| compound | system | theory | remark | nuclear quadrupole coupling constant C_Q of ¹⁷O [MHz] |
|---|---|---|---|---|
| amorphous InGaZnO4 of low density (5.24 g/cm³) | O atom (bonded to 1 Ga and 3 Zn; 3.07 Å from the defect) at an O vacancy holding one H (charge +1; as H on metal; the missing O was bonded to 1 Ga and 2 Zn; nearest metals Ga at 1.6 Å, Zn at 2.0 Å, Zn at 2.1 Å, Zn at 3.4 Å and Ga at 3.6 Å) | HSE06 on r2SCAN geometries | such values missed their lab check; a learned potential made the glass | -1.61 |